Calculated properties

Task: estimate the B3LYP-D4/C-PCM with 12 explicit outer waters result for aqueous [Ca(HSO4)(H2O)7]⁺ (square antiprismatic, singlet, ligand bound by 1 sulfuryl O, protonated at sulfuryl O; ligand, in any protonation state: sulfate).
Answer: mean Ca–O distance to the ligand's sulphuryl O 2.523 Å, mean Ca–O(H2O) bond length 2.510 Å, number of hydrogen bonds donated to outer-sphere water molecules 13 and number of H-bonds accepted from outer-shell waters 6